H5B7O8 [C2, no. 5]; PBE; computed band gap: 5.9 eV
nickel chromate [Cmcm, no. 63]; HSE06; computed band gap: 3.1 eV
NaReO4 [I41/amd]; HSE06; computed band gap: 5.8 eV
potassium vanadium oxide K2V5O10 [C2/m, no. 12]; r2SCAN+U; computed band gap: 0.6 eV
lithium yttrium selenide LiYSe2 [I41/amd, no. 141]; HSE06; computed band gap: 2.4 eV
tetragonal TlInSe2 [I4/mcm]; DD-r2SCANH with spin-orbit coupling; computed band gap: 1.3 eV; vs expt.: band gap 1.1 eV
potassium tin iridium sulfide KSn2IrS6 [P63/mcm, no. 193]; r²SCAN; computed band gap: 2.1 eV
magnesium nickel silicide MgNiSi [Cmcm, no. 63]; PBEsol; computed band gap: 0.0 eV
sodium iridium sulfide NaIrS2 [R-3m, no. 166]; HSE06; computed band gap: 2.2 eV
thallium carbonate [C2/m, no. 12]; HSE06; computed band gap: 3.6 eV
potassium scandium molybdenum sulfide K5Sc3Mo2S10 [C2/m, no. 12]; r2SCAN+rVV10; computed band gap: 1.0 eV
sodium iron oxide Na4Fe5O10 [P-1, no. 2]; r2SCAN+U; computed band gap: 0.1 eV
CsIrS2 [R-3m], start: r²SCAN; GW (G0W0@r2SCAN); computed band gap: 2.1 eV
arsenopyrite-type RuSbTe; HSE06; computed band gap: 1.5 eV; vs expt.: band gap 0.5 eV
BaCuTh2S5 [I4/mcm]; HSE06; computed band gap: 0.0 eV
lithium metaphosphate [C2221, no. 20]; r2SCAN0; computed band gap: 9.2 eV